Simulation summary

transition-state theory on rev-vdW-DF2//r2SCAN+rVV10 gives dimethylbis(methylcyclopentadienyl)hafnium adsorbed on a full inhibitor layer of bis(dimethylamino)dimethylsilane (bound by SiMe2(NMe2)2 → SiC4H12N* + C2H6N*; 1.3 per nm²) on pristine W(110) (1.48 nm² cell) (remark: not checked against measurements; with estimated vibrations) a log10 of the rate constant of molecular desorption in s⁻¹ (150 °C) of 12.8.